First-principles data

Formula; Space group; Case; Functional; Remark; Density of states N(E) averaged over approximately E_F ± 0.4 eV [states/eV per atom]
NbWS2Se2; P3m1; neutral S-on-Se antisite (next to 3 W), 24-atom cell; GFN1-xTB (tight binding); -; 0.506
CNTi2; R-3m; zirconium incorporated on the titanium sublattice (Zr_Ti), 7.14% Zr; DFT-PBE; -; 0.323
ordered Al0.75In0.25; R-3m; lead incorporated on the indium sublattice (Pb_In), under -1.5% of biaxial strain in the (111) plane, 1 in 9; r2SCAN+rVV10; -; 0.402
Au2BiIn; P-6m2; -; DFT-r2SCAN; -; 0.354
HfPtSe3Te; P3m1; phosphorus incorporated on the selenium sublattice (P_Se) (site 2 of 3), under -1% of biaxial strain in the (0001) plane, 16.7% P; optB88-vdW; -; 0.280
Ge2TiW; Pmm2; gallium incorporated on the germanium sublattice (Ga_Ge) (next to 6 Ge, 2 Ti and 4 W), 6.25% Ga; LAK; -; 0.401
CHf2N2Zr2; R3m; neutral missing hafnium atom (V_Hf) (6-fold site), 28-atom cell; WC; -; 0.458
CGePbSi; I2_12_12_1; -; optB88-vdW; -; 0.130
InLaPtSi2; Pmm2; germanium incorporated on the silicon sublattice (Ge_Si) (site 3 of 4), 25% Ge; DFT-r2SCAN; -; 0.326
cubic trivanadium silicide; -; zinc incorporated on the silicon sublattice (Zn_Si), 25% Zn; LDA (VWN); doubtful; 1.255
InPd2Sr2; P-1; -; DFT-r2SCAN; -; 0.429
S2Se3Te3Ti4; P3m1; -; DFT-r2SCAN; -; 0.540
Mo2Se8TaW; Pmm2; neutral tungsten-on-molybdenum antisite defect (W_Mo) (site 2 of 2), 24-atom cell; GFN1-xTB (tight binding); -; 0.302
Cr6CdGe; Pm-3; -; DFT-PBE; -; 0.758
ordered Si2.5Ge1.5C; R3m; neutral hydrogen interstitial (H_i), 30-atom cell; rev-vdW-DF2; -; 0.141
ThCr2Si2-type As2BaRh2; -; -; DFT-PBEsol; -; 0.625